DFT results

We ran DFT-PBEsol on Sn replacing Sb (Sn(Sb)) in Ga4PAs2Sb in I-4, no. 82 (1 in 4) and found that its a-axis length is 5.697 Å, its unit cell dimension c is 11.52 Å, its average distance from the impurity site to the 4 nearest atoms is 2.593 Å and its relative change in mean atomic volume is 0.094 %.
When the (110) zinc-blende niobium mononitride surface in F-43m, no. 216 (10.1 Å film) is calculated with DFT-PBE, the ⟨d_NN⟩ is 2.019 Å, the slab thickness between the outermost nuclei is 8.780 Å and the separation of the closest pair of atoms is 1.954 Å.
When HgB2CSi in Pmn21, no. 31 is calculated with DFT (LDA), the E_form is 0.5 eV per atom.
We ran DFT-PBEsol on ordered ZnSe0.75S0.25 in Cm, no. 8 and found that its V/N is 22 Å3/atom.